Simulation summary

ScAlPAs [P-4m2, no. 115] by r²SCAN -> calculated E<sub>g</sub>^dir 1.676 eV